Simulation summary

With r2SCAN+rVV10, we obtain for Hf(NEtMe)4 adsorbed on bare monoclinic ZrO2(-111) (molecularly adsorbed at 0.75 per nm²) (remark: not checked against measurements) an Ead (negative values indicate attraction to the surface) of -3.62 eV. Calculations on a single F adatom on a suspended As monolayer with the buckled hexagonal structure with rev-vdW-DF2 (remark: not checked against measurements) yield a formation energy of the neutral defect relative to gas-phase F₂ of -1.81 eV. With transition-state theory on rev-vdW-DF2//r2SCAN+rVV10, we obtain for the reaction [C2H5S]* + HfCp(NMe2)3 → NMe2* + [C2H5S]Hf(C5H5)(NMe2)2 (HfCp(NMe2)3 = (cyclopentadienyl)tris(dimethylamido)hafnium) at a full inhibitor layer of ethanethiol (bound by EtSH + OH* → C2H5S* + H2O; 3.3 per nm²), less one molecule per cell, on amorphous HfO₂ film surface with an areal OH density of 6.7/nm² (supercell area 1.19 nm², p_gas = 10 Pa) (remark: not checked against measurements; a lower path may exist; from a constrained structure, not a true saddle; one patch of a glass that a learned potential made; the products lie above the transition state; with estimated vibrations) an Arrhenius activation energy at 250 °C, relative to the adsorbed state of 0.99 eV, a log10(k/s⁻¹) from the adsorbed state at 250 °C of -1.5, a log10 of the reverse rate constant in s⁻¹ at 250 °C of 6.0 and a log10 of the reactive sticking probability at 250 °C of -11.3. Calculations on the reaction P=O + NH3 → P(NH2)-OH of one molecule with one P=O bond in BPSG oxide with atomic ratios B/Si = 3/14 and P/Si = 2/14 (simulation cell Si₂₈B₆P₄O₇₅) (at one 1.46 Å bond picked for a low product, with the attacked P bonded to 4 O, and the double bond's O to 1 P, with the molecule beside it, before it reacts) with r2SCAN+rVV10 (remark: the glass is a bond-switching model; other bonds change too) yield a distance from the attacked P to the double bond's O of 1.46 Å, a P–N distance (attacked atom to the molecule's N) of 3.81 Å, a separation between the incoming molecule's N and the transferred H of 1.04 Å and a distance from the double bond's O to the transferred H of 1.84 Å. With rev-vdW-DF2//r2SCAN+rVV10, we obtain for the reaction O-H* + O-GaMe2* → (O)2GaMe* + CH4 (later ligand exchange; following O-H* + GaMe3 → O-GaMe2* + CH4; the grafted Ga is bonded to two O of the surface) on OH-covered a-InGaZnO₄ with 6.9 OH nm⁻² (1.16 nm² slab cell) (remark: r2SCAN+rVV10 missed its lab check on barriers; one patch of a glass that a learned potential made; other bonds change too) a barrier height of 1.23 eV, an activation energy of the reverse reaction starting from the adsorbed products of 0.92 eV and a maximum uphill energy along the full pathway through desorption, from any state to any later one of 1.41 eV. With RPBE + defect scattering theory, we obtain for Osᵢ in AlOs (Pm3̄m, No. 221) (remark: not checked against measurements; a host atom left its site as it relaxed; spin-orbit coupling would change it) a dρ_0/dc (c → 0) of 13.4 μΩ cm per at.%. With ωB97M-V//r2SCAN+rVV10, we obtain for the etch step CH3F(g) → CH3 (on 1 O) + F (on 2 Sr) (CH3F breaking its C-F bond) on adsorbate-free, SrO-terminated (001) slab of tetragonal SrTiO₃ (lateral cell area of 1.21 nm²) (remark: not checked against measurements) a barrier height measured from the adsorbed state of 2.18 eV, a saddle-point energy relative to the separated reactants of 1.74 eV and an activation barrier in the reverse direction of 3.42 eV. With r2SCAN molecular dynamics, we obtain for the Si primary knock-on atom (PKA) in SiC (P6₃mc, No. 186) (primary knock-on atom with 4 bonds to C on one of the crystallographically distinct 4H sites, supercell of 192 atoms at 0 K, launched in the [0.83 -1 0.17 -0.06] direction, 51° from head-on to a bonded atom, along a line missing the carbon atom 3.6 Å ahead by 0.6 Å) a largest single-atom E_kin excluding the struck atom, following a recoil of 11.9 eV of 2.4 eV, a largest single-atom E_kin excluding the struck atom, following a recoil of 14.3 eV of 2.9 eV, a largest single-atom E_kin excluding the struck atom, following a recoil of 17.2 eV of 3.5 eV, a largest single-atom E_kin excluding the struck atom, following a recoil of 20.6 eV of 4.3 eV, a largest single-atom E_kin excluding the struck atom, following a recoil of 24.8 eV of 4.6 eV and a largest single-atom E_kin excluding the struck atom, following a recoil of 29.7 eV of 4.6 eV.